We ran r²SCAN on RhPdBi2 (space group P-3m1) and found that its Fermi-level DOS including spin-orbit effects is 0.58 per eV per atom. When Pd9CuSb2 (space group P4/mmm) is calculated with r²SCAN, the Fermi-level DOS including spin-orbit effects is 0.59 per eV per atom.